DFT results

Task: estimate the LAK on r2SCAN geometries result for an O atom (bonded to 1 In and 2 Zn; 3.70 Å from the defect) at an O vacancy (charge +2; the missing O was bonded to 1 In and 3 Zn; nearest metals Zn at 1.9 Å, Zn at 2.1 Å, In at 2.5 Å, Zn at 2.6 Å and Zn at 3.1 Å) in a-In–Ga–Zn–O with cation ratio In:Ga:Zn = 2:1:3 (remark: such values missed their lab check; a learned potential made the glass).
Answer: electric quadrupole coupling constant C_Q of the O-17 nucleus -3.07 MHz

Q: What does r2SCAN give for an isolated [100] nanowire with a diameter of 0.47 nm, made of Al₃Hf (I4/mmm, tetragonal) (tI8 D0₂₂ lattice, 4 atoms per period along the axis, as Al₃Hf) (remark: magnetic here, unlike the bulk, perhaps spuriously; functionals differ widely on its moments; another spin state competes)?
A: The Fermi-level DOS per atom is 0.438 states/(eV atom).

Q: What does harmonic transition-state theory on optB88-vdW//rev-vdW-DF2 give for CH₃OH* → CH₂OH* + H* on Rh(111) precovered with 3.0 PF₃/nm² (in-plane cell area 1.01 nm²) (remark: the same calculation in rev-vdW-DF2 missed its lab check on clean surfaces' barriers; any barrier to entering the layer is left out)?
A: The log10 γ (reaction probability per gas-phase collision with the surface, no blocking by the layer, 300 °C) is -2.5.

Task: estimate the r2SCAN on HSE06 geometries result for Au on Sn's site in rutile SnO2 (P42/mnm) (charge -1, spin 1, about D2h symmetry, nucleus: O with 2 Sn at 2.02 Å and 1 Au at 2.13 Å, 2.13 Å from the atom with the most spin, mean of 2 alike) (remark: the ground state is unsure; in a test radical the isotropic part was over 25% off the all-electron value).
Answer: isotropic ¹⁷O HFCC -62.7 MHz and electron–nuclear dipolar coupling constant T for ¹⁷O (A∥ = A_iso + 2T) -10.3 MHz

Q: What does r2SCAN give for an O vacancy with added 2 H near the interface of SiO2 on the polar faces of 4H-SiC (depth 5.0 Å in a-SiO₂ from interface 1, on Si-face 4H-SiC (0001)) (remark: one site in one model; not checked against measurements)?
A: The binding energy (positive if bound) relative to 2 separate atoms of interstitial H 4.1 Å into the amorphous SiO2 (Fermi level at the VBM of 4H-SiC) is 1.42 eV, the binding energy (positive if bound) relative to 2 separate atoms of interstitial H 4.1 Å into the amorphous SiO2 (Fermi level at mid-gap of 4H-SiC) is 4.02 eV and the binding energy (positive if bound) relative to 2 separate atoms of interstitial H 4.1 Å into the amorphous SiO2 (Fermi level at the CBM of 4H-SiC) is 3.77 eV.

Task: estimate the PBEsol result for the band of the O-H stretch of hydrogen-bonded OH bonded to Si (one mode per cell) at the reacting site before the step B-O-H* + Hf(NMe2)4 → B-O-Hf(NMe2)3* + HNMe2 (earlier: BCl3 binds at O-H and loses Cl as HCl, then H2O replaces the grafted group's Cl with OH, releasing HCl (twice)) on (101) surface of α-cristobalite SiO₂ with 4.9 Q³ silanols/nm² (in-plane cell area of 1.6 nm²) (remark: not checked against measurements).
Answer: IIR per cell (E ⊥ surface) 66 km/mol

Q: What does r2SCAN+rVV10//rev-vdW-DF2 give for the splitting of SiH₃SiH₂* into SiH₃* and SiH₂* on the (010) face of NiSi terminated by nickel and silicon (b the shortest axis, c the longest) (remark: the same calculation in rev-vdW-DF2 missed its lab check; further bonds break past the saddle)?
A: The activation barrier relative to the adsorbed reactant is 0.32 eV.

Q: What does r2SCAN give for Mn at the Rh(111)/Ti(0001) coincidence interface (1.00 nm² of interface per solute atom, supercell with 16:13 surface cells, rotation angle 13.9°, in-plane strains in Ti of 1.6% and 1.6%) (remark: this method missed its lab check; an idealized interface, with no sites tried inside the Ti; the conductor would break within itself first)?
A: The Rice-Wang change in cleavage work per impurity atom (negative when embrittling), impurity left on the Ti side of the cleaved interface is 1.31 eV and the change in work of separation per unit area (solute on the Ti fracture surface) is 0.21 J/m^2.

Q: What does DD-r2SCAN give for Se on O's site in monoclinic ZrO2 (P21/c) (on the O site with 4 Zr neighbours at a mean 2.21 Å, net spin 1 μB at charge +5 and 0 μB at charge +4) (remark: it has rearranged away from the named sites; one charge is never the lowest (negative U); an unsure charge correction; the host itself traps this carrier about as well)?
A: The trap level Et − Ev (5+/4+) is 0.58 eV and the trap depth Ec − Et (5+/4+) is 5.43 eV.

Task: estimate the HISS result for an O vacancy near the interface of Al2O3 on Si(001) (2.8 Å into the amorphous Al2O3 from interface 1, the upper (001) face of Si against Al2O3, total charge +1, reaction: H in the O vacancy → the vacancy + H on a nearby anion) (remark: one path at one site in one model; not checked against measurements).
Answer: ETS − EIS 3.52 eV, reverse activation energy 0.85 eV and ΔE_rxn 2.67 eV

Task: estimate the optB88-vdW//rev-vdW-DF2 result for the reaction ZrBr4* + AlCl2* → AlBrCl2* + ZrBr3* on Al-terminated D023-ZrAl3(110) (remark: the same calculation in rev-vdW-DF2 missed its lab check).
Answer: energy barrier measured from the isolated adsorbed reactants 0.66 eV

Q: What does DD-r2SCAN give for a Be substitutional on Ga next to the N vacancy in hexagonal GaN (total magnetic moment 0 μB for q = +2 and 1 μB for q = +1) (remark: one charge is never the lowest (negative U); from an extrapolated curve; such barriers missed their lab check, and real ones can be far lower)?
A: The classical barrier to electron trapping by the defect in charge state +2, from configuration-coordinate curves is 0.45 eV.